Simulation summary

- gas-phase dissociative electron attachment e⁻ + SnMeBr → SnMe⁻ + Br: PBE0-D3(BJ)//ωB97X-D3(BJ) (remark: not checked against measurements) thermochemical threshold at 0 K 2.53 eV
- gas-phase electron-impact dissociative ionization e + SeH(NCO) → Se(NCO)⁺ + H + 2e: r²SCAN-D4//ωB97X-D3(BJ) (remark: not checked against measurements) thermochemical threshold at 0 K 11.87 eV
- the gas-phase dissociative electron attachment e⁻ + CHClBrI → CHClI + Br⁻: r²SCAN-D4//ωB97X-D3(BJ) (remark: not checked against measurements) thermochemical threshold at 0 K -0.98 eV
- gas-phase dissociative ionization e⁻ + SiF3(NMe2) → SiF2(NMe2)⁺ + F + 2 e⁻: ωB97M-V//ωB97X-D3(BJ) (remark: not checked against measurements) thermochemical threshold at 0 K 14.00 eV
- gas-phase dissociative ionization e⁻ + NbO(OMe)3 → NbO(OMe)2 + OCH3⁺ (rearranged) + 2 e⁻: PBE0-D3(BJ)//ωB97X-D3(BJ) (remark: not checked against measurements) thermochemical threshold at 0 K 11.80 eV
- the gas-phase dissociative electron attachment e⁻ + MoOCl(NH2) → MoCl(NH2) + O⁻: r²SCAN-D4//ωB97X-D3(BJ) (remark: not checked against measurements; a ground state's spin is unsure) thermochemical threshold at 0 K 5.13 eV
- gas-phase negative ion formation via e⁻ + HfHF → HfH⁻ + F: CCSD(T)//ωB97X-D3(BJ) (remark: not checked against measurements) thermochemical threshold at 0 K 6.46 eV
- La(NH2)⁻ + NH2 channel of dissociative attachment to La(NH2)2 in the gas phase: CCSD(T)//ωB97X-D3(BJ) (remark: not checked against measurements) thermochemical threshold at 0 K 3.24 eV
- gas-phase dissociative ionization e⁻ + HfCp2(OMe)2 → HfCp2(OMe) + OCH3⁺ (rearranged) + 2 e⁻: B2GP-PLYP-D3(BJ)//ωB97X-D3(BJ) (remark: not checked against measurements) thermochemical threshold at 0 K 11.58 eV
- gas-phase reaction e + InCl3(AsH3) → InCl2(AsH3) + Cl⁺ + 2e: PBE0-D3(BJ)//ωB97X-D3(BJ) (remark: not checked against measurements) thermochemical threshold at 0 K 16.80 eV
- gas-phase reaction e + SnCl3(OCH2CF3) → SnCl2(OCH2CF3)⁺ + Cl + 2e with rearrangement of the fragment ion: ωB97M-V//ωB97X-D3(BJ) (remark: not checked against measurements) thermochemical threshold at 0 K 11.71 eV
- gas-phase ion-pair formation e⁻ + V(NEtMe)2 → V(NEtMe)⁻ + NEtMe⁺ (rearranged) + e⁻: r²SCAN-D4//ωB97X-D3(BJ) (remark: not checked against measurements) thermochemical threshold at 0 K 8.02 eV
- reaction Si(NCO)2(g) + e⁻ → Si(NCO)(g) + NCO⁻(g): ωB97M-V//ωB97X-D3(BJ) (remark: not checked against measurements) thermochemical threshold at 0 K 1.30 eV
- gas-phase electron-impact dissociative ionization e + CFBr2 → CFBr⁺ + Br + 2e: CCSD(T)//ωB97X-D3(BJ) (remark: not checked against measurements) thermochemical threshold at 0 K 11.70 eV
- gas-phase dissociative electron attachment e⁻ + iPr-fmd → (CH3)2CHNCHN + iPr⁻, parent molecule: the neutral radical of the N,N'-diisopropylformamidinato ligand: CCSD(T)//ωB97X-D3(BJ) (remark: not checked against measurements) thermochemical threshold at 0 K 3.53 eV
- dissociative ionization channel e⁻ + Rh(SiH3)(CO) → Rh(SiH3)⁺ + CO + 2e⁻ (gas phase, rearranged cation): ωB97M-V//ωB97X-D3(BJ) (remark: not checked against measurements; unsure, as CCSD(T) disagrees) thermochemical threshold at 0 K 9.12 eV
- gas-phase DI process e⁻ + SiCl2(NH3) → 2e⁻ + SiCl2⁺ + NH3: CCSD(T)//ωB97X-D3(BJ) (remark: not checked against measurements) thermochemical threshold at 0 K 10.46 eV
- gas-phase negative ion formation via e⁻ + CoCl2 → CoCl⁻ + Cl: ωB97M-V//ωB97X-D3(BJ) (remark: not checked against measurements) thermochemical threshold at 0 K 2.80 eV
- the gas-phase ion-pair formation e⁻ + GeMe3I → GeMe3⁺ + I⁻ + e⁻: r²SCAN-D4//ωB97X-D3(BJ) (remark: not checked against measurements) thermochemical threshold at 0 K 6.50 eV
- the gas-phase dissociative electron attachment e⁻ + GeCl2(NH2) → GeCl(NH2)⁻ + Cl: r²SCAN-D4//ωB97X-D3(BJ) (remark: not checked against measurements) thermochemical threshold at 0 K 1.54 eV
- gas-phase dissociative ionization e⁻ + GeH3(iBu) → GeH3 + iBu⁺ (rearranged) + 2 e⁻: PBE0-D3(BJ)//ωB97X-D3(BJ) (remark: not checked against measurements) thermochemical threshold at 0 K 9.54 eV
- the gas-phase dissociative ionization e⁻ + HfBr(NMe2)2 → Hf(NMe2)2 + Br⁺ + 2 e⁻: B2GP-PLYP-D3(BJ)//ωB97X-D3(BJ) (remark: not checked against measurements) thermochemical threshold at 0 K 16.25 eV
- gas-phase dissociative ionization e⁻ + InMeF → InF + CH3⁺ + 2 e⁻: ωB97M-V//ωB97X-D3(BJ) (remark: not checked against measurements) thermochemical threshold at 0 K 10.25 eV
- the gas-phase dissociative electron attachment e⁻ + EtCOOH → CH3CHC(O)OH + H⁻, parent molecule: propionic acid: CCSD(T)//ωB97X-D3(BJ) (remark: not checked against measurements) thermochemical threshold at 0 K 3.26 eV
- gas-phase reaction e + NiF3 → NiF2 + F⁺ + 2e: ωB97M-V//ωB97X-D3(BJ) (remark: not checked against measurements) thermochemical threshold at 0 K 19.23 eV
- formation of the BBr⁺/I⁻ ion pair in electron collisions with free BBrI molecules: B2GP-PLYP-D3(BJ)//ωB97X-D3(BJ) (remark: not checked against measurements) thermochemical threshold at 0 K 8.64 eV
- electron-attachment-induced dissociation of gaseous NiF into Ni⁻ and a neutral fluorine atom: CCSD(T)//ωB97X-D3(BJ) (remark: not checked against measurements) thermochemical threshold at 0 K 3.30 eV
- gas-phase ion-pair formation e⁻ + Se(OH)(OEt) → Se(OEt)⁺ + OH⁻ + e⁻: CCSD(T)//ωB97X-D3(BJ) (remark: not checked against measurements) thermochemical threshold at 0 K 9.70 eV
- gas-phase DEA reaction BOF + e⁻ → BO + F⁻: B2GP-PLYP-D3(BJ)//ωB97X-D3(BJ) (remark: not checked against measurements) thermochemical threshold at 0 K 3.51 eV
- the gas-phase dissociative electron attachment e⁻ + AlMeI → AlI⁻ + CH3: PBE0-D3(BJ)//ωB97X-D3(BJ) (remark: not checked against measurements) thermochemical threshold at 0 K 1.03 eV
- formation of the ZrCl3(AsH3)⁺/Cl⁻ ion pair in electron collisions with free ZrCl4(AsH3) molecules: ωB97M-V//ωB97X-D3(BJ) (remark: not checked against measurements) thermochemical threshold at 0 K 7.62 eV
- gas-phase dissociative electron attachment e⁻ + AsPhCl2 → AsCl2⁻ + Ph: PBE0-D3(BJ)//ωB97X-D3(BJ) (remark: not checked against measurements; a ground state's spin is unsure) thermochemical threshold at 0 K 1.36 eV